First-principles data

compound; symmetry; system; theory; calculated band gap [eV]
HfTa2VO6; P1; no spin; DFT (PBE); 0.78
MgI2; No. 186; -; HSE06 hybrid DFT; 4.34
LiCoP2O7; P1; -; r2SCAN+U; 1.66
TlSbO3; No. 199; -; HSE06 hybrid DFT; 3.27
CsLuHf2O6; No. 71; -; HSE06 hybrid DFT; 6.09
Sr2CrWO6; No. 12; -; r2SCAN+U; 0.75
Al3C2N3; No. 160; -; DFT (PBE); 0.56
Ag3Rh4O8; No. 166; -; r2SCAN meta-GGA; 0.00
NaFeCrO5; No. 15; -; r2SCAN meta-GGA; 0.46
NbO2Br; No. 62; -; r2SCAN+rVV10; 1.97
K2LaClF4; No. 123; -; DD-r2SCANH with spin-orbit coupling; 9.23
LuAgSe2; No. 164; -; HSE06 hybrid DFT; 1.95
CuGe4P3; No. 7; -; HSE06 hybrid DFT; 0.59
K2U3O9; No. 99; -; r2SCAN+U; 1.27
Na3Mn2O5; No. 2; -; r2SCAN meta-GGA; 0.90
BaY2Se4; No. 8; -; HSEsol; 2.16
Li6BeO4; No. 137; -; HSE06 hybrid DFT; 7.15
IrF3; No. 167; -; HSE06 hybrid DFT; 3.23
K4AsI; No. 141; -; r2SCAN meta-GGA; 0.54
Fe2VAl; I4/mmm; no spin; r2SCAN meta-GGA; 0.00
Rb2Y2SnSe5; No. 11; -; HSE06 hybrid DFT; 1.63
Th(AsO4)Cl; Cmcm; -; r2SCAN meta-GGA; 4.43
BaCaRhH5; No. 129; -; r2SCAN meta-GGA; 0.35
ScAlN2; No. 166; -; r2SCANh; 1.86